{"compound": "layered hexagonal (held flat) AlN with Mg on 8.33% of the cation sites and Hf on 8.33% of the cation sites", "system": "clamped to the wurtzite phase's (0001) plane at 0% biaxial strain, one quasi-random Al40Mg4Hf4N48 cell", "method": "r²SCAN+rVV10", "effective coordination number of N": 3.6, "mean bond length of N [Å]": 1.856}